Simulation summary

We ran MACE-MPA-0 (machine-learned potential) on In2GaAlO6 (Cm) and found that its average volume per atom is 12.3 Å³/atom.